First-principles data

## GaAl6P6As in R3m
revPBE0 results
lowest Γ-point phonon frequency excluding acoustic modes (imaginary reported as negative): 49.98 1/cm

## MoN in P63/mmc
r2SCAN results
electronic density of states near the Fermi level (within about 0.2 eV): 0.361 states/eV per atom

## Nb3Al5 in Fmm2
AM05 results
atomic volume: 16.5 Å³/atom

## magnesium zinc cadmium selenide (Mg4ZnCdSe6) in P1
r2SCAN results
v_L (polycrystal): 4.394 km/s
transverse sound velocity v_t of the polycrystalline aggregate: 2.163 km/s
Debye temperature from elastic constants: 243.8 K

## BaSrGeSe4 in Pm
PBEsol results
remark: doubtful
CBM effective mass: 0.32 m0

## Mo (molybdenum), +1% [110] uniaxial strain, lateral dimensions fixed
HSE06 results
electronic density of states near the Fermi level (within about 0.2 eV): 0.445 states/eV per atom
Fermi velocity averaged over the Fermi surface: 9.618 10⁵ m/s

## Bi3SbO2S4 in Cm
MACE-MPA-0+D3(BJ) (machine-learned potential) results
lowest Γ-point phonon frequency excluding acoustic modes (imaginary reported as negative): 43.49 1/cm

## InGaAl2N4 in P-42m, at 2.5 GPa
r2SCAN results
lattice parameter a: 4.540 angstrom
cell parameter along the c axis: 4.536 angstrom
calculated density: 5.232 g/cm^3
average nearest-neighbour interatomic distance: 1.935 angstrom
minimum distance from Al to its nearest neighbors: 1.901 angstrom
longest Al bond length in the first coordination shell: 1.901 angstrom

## zirconium titanium aluminum silicide (Zr3Ti3Al2Si) in P-62m, constrained to the Zr3Ti3Sn2Si lattice
HSE06 results
calculated bandgap energy: 0.00 eV

## intermetallic Ti4NbCo in P4/mmm
HSEsol results
atomic volume: 15.7 Å³/atom

## intermetallic Co2RhAl3 in P4/mmm
HSE06 results
heat of formation: -0.78 eV atom⁻¹

## Be2Zn3SSe4 in R3m
SevenNet-0 (machine-learned potential) results
heat of formation: -0.74 eV atom⁻¹

## Hg3STe2 in Imm2, constrained to the Cd3STe2 lattice
PBEsol results
lowest Γ-point phonon frequency excluding acoustic modes (imaginary reported as negative): 17.95 1/cm

## SrPtH4 in Immm
SevenNet-0 (machine-learned potential) results
Hill-averaged shear modulus G_H: 6.63 GPa
Young's modulus (Voigt–Reuss–Hill average): 18.73 GPa
Poisson's ratio ν_H in the Hill approximation: 0.413
v_L (polycrystal): 2.740 km/s
transverse sound velocity v_t of the polycrystalline aggregate: 1.056 km/s
Debye temperature from elastic constants: 150.3 K

## potassium silver fluoride (KAgF2) in P63/mmc, +3% biaxial (11-20) strain at constant perpendicular cell length
r2SCAN results
lowest Γ-point phonon frequency excluding acoustic modes (imaginary reported as negative): -27.18 1/cm
orientationally averaged electronic relative permittivity ε_r,∞: 2.499
polarization-averaged long-wavelength refractive index: 1.581

## beta-disodium disulfide, (0001) plane strained biaxially by +3%
GW (G₀W₀@PBE) results
calculated min. direct gap: 3.086 eV